{"compound": "SrTaSe3", "space_group": "#194", "method": "r²SCAN+rVV10", "net moment [μB/atom]": 0.00}
{"compound": "Sr3Pd4P4", "space_group": "#47", "method": "r2SCAN", "net moment [μB/atom]": 0.00}